Calculated properties

Ga2PAs in C2/m by DFT-r2SCAN → ΔEf -0.33 eV atom⁻¹
LaCuAl5 in P4/mmm by vdW-DF → ΔEf -0.26 eV atom⁻¹